Simulation summary

* Sn9Si7 [No. 35], +1.6% biaxial strain in the (001) plane, other dimensions held: DFT-PBEsol average nearest-neighbor distance ⟨d_NN⟩ 2.588 Å, distance from tin to the closest atom in its first coordination shell 2.609 Å, distance from tin to the furthest atom in its first coordination sphere 2.802 Å
* AlGaScN3 [No. 156], +1.8% shear strain between [1-100] and [11-20]: DFT-PBE average nearest-neighbor distance ⟨d_NN⟩ 2.113 Å, distance from scandium to the closest atom in its first coordination shell 2.200 Å, distance from scandium to the furthest atom in its first coordination sphere 2.213 Å
* Zn5HgSe6 [No. 6], +2% biaxial strain in the (001) plane, other dimensions held: DFT-r2SCAN average nearest-neighbor distance ⟨d_NN⟩ 2.490 Å, distance from mercury to the closest atom in its first coordination shell 2.658 Å, distance from mercury to the furthest atom in its first coordination sphere 2.668 Å
* Ga2MgGeN4 [No. 25], +2% biaxial strain in the (001) plane, other dimensions held: DFT-PBEsol average nearest-neighbor distance ⟨d_NN⟩ 1.906 Å, distance from nitrogen to the closest atom in its first coordination shell 1.854 Å, distance from nitrogen to the furthest atom in its first coordination sphere 2.136 Å
* CdSnSe2 [No. 166], on the lattice of SnHgSe2: DFT-PBEsol average nearest-neighbor distance ⟨d_NN⟩ 2.865 Å, average nearest-neighbor distance at the 6-coordinate Cd site 2.833 Å
* InGaAl2P4 [R3m], -3% biaxial strain in the (0001) plane, other dimensions held: DFT-PBEsol average nearest-neighbor distance ⟨d_NN⟩ 2.343 Å, distance from aluminum to the closest atom in its first coordination shell 2.321 Å, distance from aluminum to the furthest atom in its first coordination sphere 2.337 Å
* dibasic sodium phosphate [No. 4], +1% uniaxial strain along [010], other dimensions held: DFT-r2SCAN average nearest-neighbor distance ⟨d_NN⟩ 1.592 Å, distance from sodium to the closest atom in its first coordination shell 2.279 Å, distance from sodium to the furthest atom in its first coordination sphere 2.780 Å
* Hf2TiVN4 [Cmmm], +2% biaxial strain in the (001) plane, other dimensions held: DFT-PBEsol average nearest-neighbor distance ⟨d_NN⟩ 2.199 Å, distance from hafnium to the closest atom in its first coordination shell 2.200 Å, distance from hafnium to the furthest atom in its first coordination sphere 2.217 Å
* Nb3TaSe6 [No. 6], +2% biaxial strain in the (001) plane, other dimensions held: DFT-PBEsol average nearest-neighbor distance ⟨d_NN⟩ 2.575 Å, distance from niobium to the closest atom in its first coordination shell 2.517 Å, distance from niobium to the furthest atom in its first coordination sphere 2.980 Å
* CrMo2W3N6 [No. 12], +2.4% biaxial strain in the (001) plane, other dimensions held: DFT-PBE average nearest-neighbor distance ⟨d_NN⟩ 2.175 Å, distance from nitrogen to the closest atom in its first coordination shell 2.149 Å, distance from nitrogen to the furthest atom in its first coordination sphere 2.316 Å
* Mo6WNb [No. 47], +3.6% uniaxial strain along [100], other dimensions held: DFT-PBE average nearest-neighbor distance ⟨d_NN⟩ 2.779 Å, distance from tungsten to the closest atom in its first coordination shell 2.789 Å, distance from tungsten to the furthest atom in its first coordination sphere 2.789 Å
* TiSiC2 [No. 156], on the lattice of HfSiC2: DFT-r2SCAN average nearest-neighbor distance ⟨d_NN⟩ 2.008 Å, average nearest-neighbor distance at the 4-coordinate Ti site 2.088 Å
* tellurium [No. 221], +3.38% shear strain between [100] and [001]: DFT (LDA) average nearest-neighbor distance ⟨d_NN⟩ 3.131 Å, distance from tellurium to the closest atom in its first coordination shell 3.131 Å, distance from tellurium to the furthest atom in its first coordination sphere 3.131 Å
* iron dichloride, sheet, on the lattice of MgCl2: DFT-PBEsol average nearest-neighbor distance ⟨d_NN⟩ 2.469 Å, thickness between the outermost atoms 2.648 Å, average nearest-neighbor distance at the 6-coordinate Fe site 2.469 Å
* MoW3Se6Te2 [No. 25], +1.8% shear strain between [010] and [001]: PBE+D3(BJ) average nearest-neighbor distance ⟨d_NN⟩ 2.561 Å, distance from tungsten to the closest atom in its first coordination shell 2.519 Å, distance from tungsten to the furthest atom in its first coordination sphere 2.699 Å
* InAgI2, sheet: DFT-PBE average nearest-neighbor distance ⟨d_NN⟩ 2.958 Å, thickness between the outermost atoms 5.398 Å, unit-cell parameter a 4.593 Å, lattice constant b 9.337 Å, average nearest-neighbor distance at the 8-coordinate In site 3.588 Å
* Ni2MnGe2 [No. 63], -3% biaxial strain in the (100) plane, other dimensions held: DFT (LDA) (remark: doubtful) average nearest-neighbor distance ⟨d_NN⟩ 2.267 Å, distance from manganese to the closest atom in its first coordination shell 2.470 Å, distance from manganese to the furthest atom in its first coordination sphere 2.653 Å
* iron(III) oxychloride [No. 13], +1% uniaxial strain along [100], other dimensions held: rev-vdW-DF2 average nearest-neighbor distance ⟨d_NN⟩ 2.056 Å, distance from chlorine to the closest atom in its first coordination shell 2.353 Å, distance from chlorine to the furthest atom in its first coordination sphere 2.353 Å
* Sb4S3SeTe2, sheet, +4% uniaxial strain along a shortest lattice vector, other dimensions held: DFT-PBEsol average nearest-neighbor distance ⟨d_NN⟩ 2.768 Å, thickness between the outermost atoms 6.816 Å, distance from selenium to the closest atom in its first coordination shell 2.767 Å, distance from selenium to the furthest atom in its first coordination sphere 2.835 Å
* Y2MgS4 [No. 187], on the lattice of MgY2Se4: DFT-PBE average nearest-neighbor distance ⟨d_NN⟩ 2.612 Å, mean distance between the S site and its first-shell neighbors 2.788 Å
* CsO [Immm], +3% uniaxial strain along [001], other dimensions held: DFT-PBEsol average nearest-neighbor distance ⟨d_NN⟩ 2.213 Å, distance from cesium to the closest atom in its first coordination shell 2.930 Å, distance from cesium to the furthest atom in its first coordination sphere 3.139 Å
* ScGaN2 [No. 8], on the lattice of GaAlN2: DFT-PBE average nearest-neighbor distance ⟨d_NN⟩ 1.904 Å, average nearest-neighbor distance at the 4-coordinate Sc site 1.987 Å
* MoW3O12 [No. 25], +2.25% biaxial strain in the (001) plane, other dimensions held: DFT-PBE average nearest-neighbor distance ⟨d_NN⟩ 1.852 Å, distance from tungsten to the closest atom in its first coordination shell 1.770 Å, distance from tungsten to the furthest atom in its first coordination sphere 1.949 Å
* Sr2HfTiO6 [Amm2], +3.6% shear strain between [001] and [100]: DFT-PBE average nearest-neighbor distance ⟨d_NN⟩ 2.085 Å, distance from strontium to the closest atom in its first coordination shell 2.651 Å, distance from strontium to the furthest atom in its first coordination sphere 3.170 Å